[r2SCAN meta-GGA] Heusler AlZrPd2 [Fm-3m, No. 225], neutral Al vacancy (V(Al)), Al-rich conditions: formation energy = 2.54 eV
[r2SCAN meta-GGA] orthorhombic kappa-Ga2O3, neutral Ga vacancy (V(Ga)), Wyckoff position 4a at (0.18, 0.03, 0), Ga-rich limit: formation energy = 8.94 eV
[r²SCAN+U] double perovskite Sr2NiTeO6 [C2/m], neutral O vacancy, site 4i at 0.26 0 0.2, O-rich: formation energy = 3.63 eV
[r²SCAN+rVV10] CH3CsN2O [P2_12_12_1, No. 19], neutral O vacancy (V(O)), O-rich conditions: formation energy = 4.55 eV
[r2SCAN meta-GGA] ZrRhSn intermetallic [P-62c, No. 190], neutral Rh vacancy (V(Rh)), Wyckoff position 2b (0, 0, 0.25), in the Rh-rich limit: formation energy = 2.13 eV
[r2SCAN meta-GGA] La3BiO6 [R-3], neutral La vacancy, La-rich: formation energy = 8.98 eV
[r²SCAN+U] Ti4O5 (titanium oxide) [I4/m, No. 87], neutral Ti vacancy (V(Ti)), Ti-rich conditions: formation energy = 1.06 eV
[r2SCAN meta-GGA] Ca3NbN3 [Cmcm], neutral Nb vacancy, Nb-rich: formation energy = 6.06 eV
[r2SCAN meta-GGA] MgCu4Sn-type Ni4MgLa, neutral La vacancy (V(La)), La-rich conditions (remark: ends as Mg on La's site beside a vacancy of Mg): formation energy = 1.72 eV
[r2SCAN meta-GGA] Ba2Nb5O9 [P4/mmm], neutral Ba vacancy, Ba-rich: formation energy = 3.60 eV
[r2SCAN meta-GGA] CeIrAl [Pnma], neutral Ir vacancy, Ir-rich: formation energy = 2.75 eV
[r2SCAN meta-GGA] Mn3B4 (manganese boride) [Immm, No. 71], neutral B vacancy (V(B)), under B-rich conditions, 4i site with fractional coordinates 0, 0, 0.43: formation energy = 1.30 eV
[r²SCAN+rVV10] SnAg2Se2S [Cmc2_1, No. 36], neutral Sn vacancy (V(Sn)), Sn-rich conditions: formation energy = 2.56 eV
[r2SCAN meta-GGA] Sc2SnO2 (scandium tin oxide) [I4/mmm, No. 139], neutral Sc vacancy (V(Sc)), Sc-rich conditions: formation energy = 6.21 eV
[r2SCAN meta-GGA] MgZnO2 [R-3m], neutral Mg vacancy, Mg-rich: formation energy = 7.96 eV
[r2SCAN meta-GGA] TaNb2O6 (tantalum niobium oxide) [P4_2/mnm, No. 136], neutral Nb vacancy (V(Nb)), Nb-rich conditions: formation energy = 1.28 eV